r²SCAN+rVV10 predicts that BaRh (R-3m) has a layer thickness between outermost nuclei of 3.93 Å, a layer strain when freed of 1.1 %, a layer spacing in the crystal of 8.46 Å and a shortest contact between layers of 5.00 Å.
r²SCAN+U+rVV10 predicts that FeHO₂ (Cmc2₁, no. 36) has a layer thickness between outermost nuclei of 5.56 Å, a layer spacing in the crystal of 6.19 Å and a shortest contact between layers of 1.62 Å.
r²SCAN+rVV10 predicts that PbO (P4/nmm) has a layer thickness between outermost nuclei of 2.41 Å, a layer strain when freed of -1.0 %, a layer spacing in the crystal of 5.01 Å and a shortest contact between layers of 3.86 Å.
r²SCAN+rVV10 predicts that BaNiZn (P4/nmm, no. 129) has a layer thickness between outermost nuclei of 4.81 Å, a layer strain when freed of -1.3 %, a layer spacing in the crystal of 8.04 Å and a shortest contact between layers of 4.58 Å.
r²SCAN+rVV10 predicts that BrHTeU (R3m, no. 160) has a layer thickness between outermost nuclei of 4.03 Å, a layer strain when freed of 0.0 %, a layer spacing in the crystal of 7.30 Å and a shortest contact between layers of 3.99 Å.
r²SCAN+rVV10 gives GaAlSe3 (Cmc21) a layer thickness between outermost nuclei of 7.16 Å, a layer spacing in the crystal of 9.77 Å and a shortest contact between layers of 3.92 Å.
r²SCAN+rVV10 gives Cl₆Li₂Zr (R3̄, no. 148) a layer thickness between outermost nuclei of 2.79 Å, a layer strain when freed of 0.0 %, a layer spacing in the crystal of 5.83 Å and a shortest contact between layers of 3.67 Å.
r²SCAN+rVV10 predicts that IrSe₄W (Cm, no. 8) has a layer thickness between outermost nuclei of 3.47 Å, a layer spacing in the crystal of 6.26 Å and a shortest contact between layers of 3.67 Å.